Simulation summary

Within DFT-r2SCAN, beta-lead(II) tellurite is found to have a formation energy of -1.22 eV/atom.

Ca3Sb2 (space group Pnma) was studied in DFT-r2SCAN, where its theoretical bandgap energy equals 1.05 eV.

Pt on Ir(111) at 100 Pa and 250 °C was studied in our DFT code (PBE) (remark: counted from water less hydrogen), where its O adsorbate energy equals 1.79 eV.

Within r2SCAN+rVV10, tetragonal BaYSb (barium yttrium antimonide) (space group I4/mmm) is found to have a magnetization M of 0.32 μB per atom.

triclinic Pb2GaF7 (lead gallium fluoride) (space group P-1) was studied in DFT-r2SCAN, where its formation energy equals -2.72 eV/atom.

Within DFT-HSE06, YBiCl6 (space group Fdd2) is found to have a theoretical smallest direct band-gap energy Eg,dir of 5.16 eV.

Within VASP (PBEsol), GaAs with 1.8×10¹⁴ cm⁻³ Si at +0.3% strain (remark: the next with an even envelope) is found to have a splitting ΔE to the next level of 9.90 meV.

Within DFT-r2SCAN, tetragonal CeCo2Si2 (cerium cobalt silicide) (space group I4/mmm) is found to have a magnetization M of 0.08 μB per atom.

tetragonal Ho-Mg-Ni compound Ho2MgNi2 (space group P4/mbm) was studied in DFT-r2SCAN (remark: 4f moments left out), where its magnetization M equals 0.00 μB per atom.

the C_B(0,0)–C_N(1,1)–O_N(2,0)–Be_B(2,1) defect complex in hBN was studied in ΔSCF with r2SCAN (spin-purified singlet), where its ZPL position equals 1.749 eV.

Within r2SCAN+D4, rhombohedral Zr2BBr2 (space group R-3m) is found to have a crystallographic density Dx of 5.50 g/cm^3 and a total density of states (TDOS) at EF of 0.24 per eV per atom.

Within our DFT code (PBEsol), Si: silicon with 1 As and 1 B added, and 3 Si removed, structure c4116c is found to have an energy referenced to the starting point of 0.13 eV.

Within DFT-PBE, the (101) surface of BaIr2Sn2 (space group P4/nmm) is found to have a workfunction of 2.95 eV.

Within DFT-HSE06, orthorhombic YAgTe2 (yttrium silver telluride) (space group P212121) is found to have a theoretical smallest direct band-gap energy Eg,dir of 1.30 eV.

Within DFT-r2SCAN, orthorhombic strontium lutetium oxide (SrLu2O4) (space group Pnma) is found to have a theoretical bandgap energy of 4.07 eV.

Within DFT-HSE06, tetragonal Cs2HgF4 (cesium mercury fluoride) (space group I4/mmm) is found to have a theoretical bandgap energy of 3.75 eV.

Within our DFT code (PBEsol), AlN: AlN with 1 C and 3 O added, and 1 Al and 2 N removed, in charge state −1, structure 89249f is found to have an energy referenced to the starting point of -4.79 eV.

Within HSE06 defect energies in mass action, a crystal of WS2 with niobium doping of 10^20.32 per cm³, thermally annealed at 600 °C following 1050 °C growth at anion share 0.6 under hydrogen at 10^−3.5 bar (remark: hydrogen from H2 or its compound with the anion, whichever gives it the lower chemical potential) is found to have a log10 of the hole concentration in cm⁻³ of 19.72, a log₁₀ of the solubility C_sol in cm⁻³ of 20.49 and a supersaturation Δμ of -0.182 eV.

MeSn(NMe2)2(NHiPr) at 150 °C was studied in B3LYP-D3(BJ), where its oxide-surface transition-state energy equals -0.70 eV and its ΔE_rxn on oxide equals -0.74 eV.

orthorhombic SrCa2Sb2 (strontium calcium antimonide) (space group Pnma) was studied in DFT-r2SCAN, where its formation energy equals -1.21 eV/atom.

Within r2SCAN+rVV10, the (110) surface of tetragonal PbSnTe2 (lead tin telluride) (space group P4/nmm) is found to have a specific surface energy of 0.30 J m⁻².

Within r2SCAN+rVV10, BaPtP (space group P213) is found to have a magnetization M of 0.00 μB per atom.

Within G0W0@r2SCAN, with the vacuum from r2SCAN, the (110) surface of tetragonal PbTiO4 (lead titanium oxide) (space group P-421m) is found to have a G0W0 ionization potential of 8.08 eV and a depth of the G0W0 quasiparticle conduction band edge below the vacuum level of 5.86 eV.

Within our DFT code (PBEsol), HfO2: polar orthorhombic HfO2 with 1 F, 1 Si and 1 H added, and 1 Hf removed, in charge state +2, structure 0471e5 is found to have an energy referenced to the starting point of -0.72 eV.